DFT results

HSE06 predicts that TiS [P63/mmc] (-1.6% biaxial strain in the (10-10) plane) (remark: without LO-TO splitting) has a top zone-centre optical mode of 371 cm^-1. vdW-DF2 gives Rb5LiO6 [Imm2] a conduction-band effective mass of 0.71 mₑ.